Computed values

half-Heusler niobium iron antimonide; GGA-PBE; formation energy -0.34 eV/atom
Ba₂CrWO₆ (I4/mmm, tetragonal); r²SCAN+U+rVV10; largest atomic moment 3.01 μB; magnetisation 0.00 T; lead of parallel spins over the best other order -24 meV per magnetic atom
LiBiTe₂ (R-3m, rhombohedral), start: r²SCAN; G₀W₀@r²SCAN; least direct gap by G0W0 from r2SCAN 1.57 eV; excess of the least direct gap over the band gap by G0W0 from r2SCAN 0.00 eV
cobalt chloride (P-3m1, trigonal); r²SCAN+rVV10; net magnetic moment 0.50 μB/atom
GdBiThO2 (Cmce); r²SCAN; calculated least direct gap 0.81 eV
LiCrVTe₃ (R-3, rhombohedral); r²SCAN+rVV10; largest atomic moment 3.36 μB; magnetisation 0.52 T; lead of parallel spins over the best other order 19 meV per magnetic atom
LaRhBi (Pnma, orthorhombic); r²SCAN; formation energy -0.86 eV/atom
Hf₃B₈ (Fmmm, orthorhombic); r²SCAN; density 8.95 g/cm³; cohesive energy 6.89 eV/atom; states at Fermi level 0.26 per eV per atom
ErHg (Pm-3m, cubic); GGA-PBE; formation energy -0.50 eV/atom
CsYMnTe₃ (Cmcm, orthorhombic); r²SCAN+rVV10; density 5.05 g/cm³; energy above competing phases -16 meV/atom; cohesive energy 4.02 eV/atom
ThFe₂P₂ (I4/mmm, tetragonal); r²SCAN; bulk modulus 121 GPa
La2IrPt (P-3m1); r²SCAN; net magnetic moment 0.00 μB/atom